formula & system & method & B–N(leaving group) Wiberg bond index & IAO partial charge of the central B [e] & q$_{IAO}$(leaving N) [e] \\
\hline
the third intermediate in the aqueous cleavage of the B-N bond of B(NH2)(OH)-NHB(NH2)2 (a cluster model of boron nitride) by water & 3 further explicit waters, in pure water, associative path; at this point: adduct & ωB97M-V/SMD//B3LYP-D4 & 0.62 & 0.86 & -0.72 \\